DFT results

CsCl-type RuSi(110) roughened by a half-monolayer strip of its own atoms between two straight steps, step-to-step spacing L ≈ 12.4 Å, 72 Å² periodic surface cell; LAK + Boltzmann transport (remark: the same calculation in r2SCAN missed its lab check on pure metals); surface diffuseness 1 − p (0 = fully specular) 0.467; dρ/d(1/t) per surface in the thick-film limit, averaged over transport directions 15.08 μΩ cm nm; product of film thickness and extra resistivity from each surface of a thick film, in the [001] direction along the step edges 8.75 μΩ cm nm; (ρ − ρ_bulk)·t per surface of a thick film (current along [11̄0], ⊥ steps) 21.33 μΩ cm nm
L10 TiAl(111) with one adsorbed H atom per cell, in-plane cell area 111 Å²; PBEsol + Boltzmann transport (remark: the same calculation in r2SCAN missed its lab check on pure metals); surface diffuseness 1 − p (0 = fully specular) 0.861; dρ/d(1/t) per surface in the thick-film limit, averaged over transport directions 15.29 μΩ cm nm; one surface's contribution to (ρ − ρ_0)d in a thick film with current along [11̄0] 12.77 μΩ cm nm; one surface's contribution to (ρ − ρ_0)d in a thick film with current along [112̄] 17.82 μΩ cm nm; σ_diff per defect 1.8 Å²; increase in ρt over the clean surface, normalized to 1 defect per nm² 0.33 μΩ cm nm
CsCl-type RhAl(110) capped with a thin melt-quenched Al₂O₃ layer, overlayer of 50 atoms/nm², configurational average (n = 2), 100 Å² surface supercell; LAK + Boltzmann transport (remark: the same calculation in r2SCAN missed its lab check on pure metals; a learned potential made the layer; a wider cell would probably scatter more); surface diffuseness 1 − p (0 = fully specular) 0.349; dρ/d(1/t) per surface in the thick-film limit, averaged over transport directions 10.23 μΩ cm nm; one surface's contribution to (ρ − ρ_0)d in a thick film with current along [001] 11.87 μΩ cm nm; one surface's contribution to (ρ − ρ_0)d in a thick film with current along [11̄0] 8.73 μΩ cm nm
fcc copper (332) with a clean, smooth surface, primitive 2D unit cell of the surface; r2SCAN + Boltzmann transport (remark: this method missed its lab check); surface diffuseness 1 − p (0 = fully specular) 0.319; dρ/d(1/t) per surface in the thick-film limit, averaged over transport directions 3.78 μΩ cm nm; one surface's contribution to (ρ − ρ_0)d in a thick film with current along [11̄0] 1.90 μΩ cm nm; one surface's contribution to (ρ − ρ_0)d in a thick film with current along [113̄] 5.66 μΩ cm nm; surface diffuseness 1 − p of the unrelaxed structure (0 = fully specular) 0.316; surface-scattering contribution to the resistivity–thickness product per surface, thick-film limit, for fully diffuse scattering (p = 0) 11.85 μΩ cm nm
single N adatom per surface supercell on the Al-terminated (111) face of CsCl-structured NiAl, in-plane cell area 128 Å²; LAK + Boltzmann transport (remark: the same calculation in r2SCAN missed its lab check on pure metals); surface diffuseness 1 − p (0 = fully specular) 0.837; excess resistivity × film thickness per surface, thick-film limit 13.27 μΩ cm nm; σ_diff per defect 7.4 Å²; increase in ρt over the clean surface, normalized to 1 defect per nm² 1.18 μΩ cm nm
D022 Al3Hf(112) under a thin melt-quenched Al2O3 layer, layer of 52 atoms per nm², mean of 2 samples, 116 Å² surface cell; PBEsol+SOC + Boltzmann transport (remark: the same calculation in r2SCAN missed its lab check on pure metals; a learned potential made the layer); surface diffuseness 1 − p (0 = fully specular) 0.854; dρ/d(1/t) per surface in the thick-film limit, averaged over transport directions 22.83 μΩ cm nm; one surface's contribution to (ρ − ρ_0)d in a thick film with current along [111̄] 26.43 μΩ cm nm; one surface's contribution to (ρ − ρ_0)d in a thick film with current along [11̄0] 19.24 μΩ cm nm
Os₂Al₃-type Ru₂Al₃(110) capped with a thin melt-quenched Al₂O₃ layer, overlayer of 51 atoms/nm², configurational average (n = 2), 155 Å² surface supercell; LAK + Boltzmann transport (remark: the same calculation in r2SCAN missed its lab check on pure metals; a learned potential made the layer); surface diffuseness 1 − p (0 = fully specular) 0.851; dρ/d(1/t) per surface in the thick-film limit, averaged over transport directions 43.67 μΩ cm nm; one surface's contribution to (ρ − ρ_0)d in a thick film with current along [11̄0] 29.24 μΩ cm nm; one surface's contribution to (ρ − ρ_0)d in a thick film with current along [001] 58.13 μΩ cm nm
Si-terminated fluorite CoSi2(111) with an ordered adlayer of one H atom per primitive surface cell, (Co) subsurface layer 0.77 Å below the top layer as cut, p(1×1) cell; PBEsol + Boltzmann transport (remark: the same calculation in r2SCAN missed its lab check on pure metals; the layer's order was imposed; the layer has no moiré or disorder to scatter from); surface diffuseness 1 − p (0 = fully specular) 0.332; excess resistivity × film thickness per surface, thick-film limit 6.18 μΩ cm nm
Hf-terminated Hf₂Si(101) surface, CuAl₂ structure type, atomically flat and clean, (Si) subsurface layer 0.38 Å below the top layer as cut, p(1×1) cell; r2SCAN + Boltzmann transport (remark: this method missed its lab check on pure metals); surface diffuseness 1 − p (0 = fully specular) 0.649; dρ/d(1/t) per surface in the thick-film limit, averaged over transport directions 39.88 μΩ cm nm; one surface's contribution to (ρ − ρ_0)d in a thick film with current along [010] 33.38 μΩ cm nm; one surface's contribution to (ρ − ρ_0)d in a thick film with current along [101̄] 46.29 μΩ cm nm; surface diffuseness 1 − p of the unrelaxed structure (0 = fully specular) 0.658; surface-scattering contribution to the resistivity–thickness product per surface, thick-film limit, for fully diffuse scattering (p = 0) 61.43 μΩ cm nm
Al-terminated CsCl-type RuAl(100) with 16.1 O atoms per nm², deposited at random and annealed, mean of 2 realizations, slab cross-section 142 Å²; PBEsol + Boltzmann transport (remark: the same calculation in r2SCAN missed its lab check on pure metals; a wider cell would probably scatter more); surface diffuseness 1 − p (0 = fully specular) 0.443; excess resistivity × film thickness per surface, thick-film limit 3.74 μΩ cm nm
P21/m AuAl(010) with 15.0 O atoms per nm², deposited at random and annealed, mean of 2 samples, 160 Å² surface cell, cell with β = 92°; r2SCAN + Boltzmann transport (remark: this method missed its lab check on pure metals; a wider cell would probably scatter more); surface diffuseness 1 − p (0 = fully specular) 0.679; dρ/d(1/t) per surface in the thick-film limit, averaged over transport directions 13.90 μΩ cm nm; one surface's contribution to (ρ − ρ_0)d in a thick film with current along [100] 18.23 μΩ cm nm; added resistivity times thickness per surface of a thick film (current perpendicular to [100]) 9.57 μΩ cm nm
CsCl-type IrAl(110) roughened by a two-layer-high mound of about one monolayer of its own atoms, 101 Å² surface cell; r2SCAN + Boltzmann transport (remark: this method missed its lab check on pure metals; a wider cell would probably scatter more); surface diffuseness 1 − p (0 = fully specular) 0.422; dρ/d(1/t) per surface in the thick-film limit, averaged over transport directions 18.32 μΩ cm nm; one surface's contribution to (ρ − ρ_0)d in a thick film with current along [001] 13.00 μΩ cm nm; one surface's contribution to (ρ − ρ_0)d in a thick film with current along [11̄0] 23.46 μΩ cm nm